compound & space group & functional & calculated smallest direct gap [eV] \\
\hline
ordered Hf$_{0.5}$Ti$_{0.5}$S$_2$ & Pc & DFT (PBEsol) & 0.518 \\